* trigonal ScHf3Sn2C2 (space group P3m1): r²SCAN interband ε2 averaged over 800–2500 nm 26
* K2S2O8 (space group P-1): r²SCAN shifted to the HSE06 gap long-wavelength index of refraction 1.54, electronic part of the relative permittivity (εel) 2.37, n at 589 nm 1.55, Δn(λ → ∞) 0.105, birefringence at 589 nm 0.112, Abbe number (νd) 73 [experimental value: refractive index = 1.461 (triclinic, 293 K)]
* trigonal RbGaSbH (space group P3m1): HSE06 calculated band gap 1.4 eV
* orthorhombic TlSO3F (space group Pnma): r²SCAN ΔE_hull 0.0 meV atom⁻¹, cohesive energy per atom 3.98 eV atom⁻¹, D_calc 5.18 g cm⁻³, ΔEf with SOC -1.540 eV atom⁻¹
* ScPd8 (space group I4/mmm): r²SCAN average Bader volume per Sc atom 9.6 Å^3, average Bader volume per Pd atom 16.0 Å^3
* Eu2Pb (space group Pnma): r²SCAN (remark: metallic, and in good metals electrons carry most of the heat) bulk modulus divided by modulus of rigidity 1.58, longitudinal acoustic velocity 2.34 km s⁻¹, vt 1.37 km s⁻¹, mean sound speed 1.52 km s⁻¹, Debye temperature TD 139 K, minimum lattice thermal conductivity κ_min 0.27 W m-1 K-1
* rhombohedral TlInAl2Cl8 (space group R-3): r²SCAN shifted to the HSE06 gap with spin–orbit coupling absorption threshold for vertical transitions at α = 1 μm⁻¹ 4.72 eV, calculated absorption onset energy minus bandgap 0.01 eV, absorption threshold for vertical transitions at α = 10 μm⁻¹ 5.30 eV, direct contribution to the absorption coefficient at 589 nm 0.00 per μm, η_max of an ideal 0.5 μm thick solar cell (direct transitions only) 0.0 %
* sillenite-type Bi12GeO20: r²SCAN electron effective mass m* 0.80 m₀
* Cu2Ga2Te3Se (space group C2): r²SCAN+rVV10 density-of-states mass of conduction electrons 0.086 m₀, effective density of states for electrons at T = 300 K 6.3e+17 cm⁻³, energy distance from the lowest conduction band to the next 0.91 eV, mh 0.47 m₀, valence-band density-of-states effective mass 0.67 m₀, 300 K effective density of valence-band states NV 1.4e+19 cm⁻³
* orthorhombic BaAgIn2 (space group Cmcm): r²SCAN interband imaginary permittivity ε″ at 3 eV 14, interband imaginary permittivity ε″ at 5 eV 3.1
* 4H-SrMnO3 (space group P63/mmc): r²SCAN+U largest sphere-integrated spin magnetic moment 2.51 μB, energy of the lowest competing magnetic order relative to the lowest altermagnetic order -60 meV per magnetic atom [experimental value: SrMnO3 (cubic, Pm-3m): ordered moment = 2.6 μB (for Mn, 77 K)]
* monoclinic Ag2Pd3Se6 (space group C2/m): r²SCAN resistivity–mean free path product along the worst axis 26.6 ×10⁻¹⁶ Ω m²